{"compound": "Al5As4Sb", "space_group": "I-4m2", "system": "+1% uniaxial strain along [001]", "method": "r2SCAN", "remark": "without LO-TO splitting", "maximum zone-center phonon frequency (no LO-TO splitting) [cm⁻¹]": 384}
{"compound": "MgLuZn", "space_group": "P6̄2m", "method": "r2SCAN", "remark": "without LO-TO splitting", "maximum zone-center phonon frequency (no LO-TO splitting) [cm⁻¹]": 262}
{"compound": "Pd₇Cd", "space_group": "Fm3̄m", "method": "HSE06", "remark": "without LO-TO splitting", "maximum zone-center phonon frequency (no LO-TO splitting) [cm⁻¹]": 215}
{"compound": "ordered MgS₀.₅Te₀.₅", "space_group": "R3m", "method": "PBEsol", "remark": "without LO-TO splitting", "maximum zone-center phonon frequency (no LO-TO splitting) [cm⁻¹]": 367}
{"compound": "NaAu₂PSe₄", "space_group": "I222", "system": "under 1.5 GPa pressure", "method": "SOGGA", "remark": "without LO-TO splitting", "maximum zone-center phonon frequency (no LO-TO splitting) [cm⁻¹]": 421}
{"compound": "LaCo₂SiAs", "space_group": "I4mm", "method": "PBEsol", "remark": "without LO-TO splitting", "maximum zone-center phonon frequency (no LO-TO splitting) [cm⁻¹]": 374}
{"compound": "Zn₈AgAu", "space_group": "P2/m", "system": "lattice parameters set to Ni₈AgAu values", "method": "SevenNet-l3i5 (machine-learned potential)", "remark": "without LO-TO splitting", "maximum zone-center phonon frequency (no LO-TO splitting) [cm⁻¹]": 324}
{"compound": "B20 PtAl", "system": "+0.8% biaxial strain parallel to (111)", "method": "HSE06", "remark": "without LO-TO splitting", "maximum zone-center phonon frequency (no LO-TO splitting) [cm⁻¹]": 345}
{"compound": "AuAg3", "space_group": "I4/mmm", "system": "-1% biaxial strain in the (001) plane", "method": "MACE-MPA-0 (machine-learned potential)", "remark": "without LO-TO splitting", "maximum zone-center phonon frequency (no LO-TO splitting) [cm⁻¹]": 144}
{"compound": "LaIrNi", "space_group": "P6̄m2", "method": "PBEsol", "remark": "without LO-TO splitting", "maximum zone-center phonon frequency (no LO-TO splitting) [cm⁻¹]": 276}
{"compound": "Mg₃Ir₂RhSi₃", "space_group": "P6̄2m", "method": "PET-OMAD-S (machine-learned potential)", "remark": "without LO-TO splitting", "maximum zone-center phonon frequency (no LO-TO splitting) [cm⁻¹]": 384}
{"compound": "ordered Hg₀.₇₅Zn₀.₂₅S₀.₅Te₀.₅", "space_group": "Pmm2", "system": "-1.2% biaxial strain parallel to (001)", "method": "Stillinger-Weber (force field)", "remark": "without LO-TO splitting", "maximum zone-center phonon frequency (no LO-TO splitting) [cm⁻¹]": 416}